Calculated properties

## rhombohedral In4Ga2Bi3 [R-3m]
r2SCAN results
net magnetic moment: 0.00 μB/atom

## MnCoSi [P-62m], transition: Curie
r2SCAN linear response, Monte Carlo results
Curie temperature by linear response: 1131 K